Simulation summary

Formula  Symmetry  measured  Theory  Result
alpha-cristobalite SiO2  P41212  density = 2.26 g/cm³ (cristobalite, X-ray density, phase in fly ash sintered at 1200 C, X-ray diffraction), cohesive energy = 6.4 eV per atom (α-cristobalite)  r²SCAN  theoretical density 2.31 g cm⁻³; cohesive energy (E<sub>coh</sub>) 6.46 eV atom⁻¹
Ti5Ag4  P4/nmm  -  r²SCAN  theoretical density 7.23 g cm⁻³; energy relative to the most stable decomposition products 0 meV per atom; cohesive energy (E<sub>coh</sub>) 3.93 eV atom⁻¹; density of states at the Fermi level 0.48 per eV per atom